r2SCAN on HSE06 geometries predicts that the v_Al–Be_Al center in w-AlN (charge -1, spin 3/2, about Cs symmetry, nucleus: Al with 4 N at 1.87 to 1.91 Å, 3.67 Å from the atom with the most spin, mean of 2 alike) (remark: a state with opposed spins is lower; the ground state is unsure; the isotropic part lacks core polarization) has an isotropic component of the aluminum-27 hyperfine interaction of -8.98 MHz and an axial part b of the aluminum-27 hyperfine interaction (A∥ = A_iso + 2b) of 0.28 MHz.